| formula | symmetry | system | functional | γ_surf [J m-2] |
|---|---|---|---|---|
| V3CoNi2Si3 | P21/c | (001) surface | r2SCAN | 2.71 |
| MnGa | Pmma | (001) surface | r2SCAN | 1.11 |